Calculated properties

LaRh3Zn2 [P6/mmm] was studied in DFT-r2SCAN, where its magnetic moment equals 0.0 μB per atom.

Within DFT-r2SCAN, BiTaO4 [Pnna] is found to have an ε$_∞$ (r2SCAN) of 5.28.